DFT results

crystal & symmetry & case & method & result \\
\hline
Sc2CoAs (110) surface & Amm2 & 7.8-Å-thick slab & HSE06 & theoretical smallest direct gap 0.303 eV \\
NiAu8 (001) surface & I4/mmm & 6.0-Å-thick slab & PBEsol & mean nearest-neighbour (NN) spacing 2.769 Å; distance between the top and bottom atomic planes of the slab 4.020 Å; shortest interatomic distance d_min 2.628 Å \\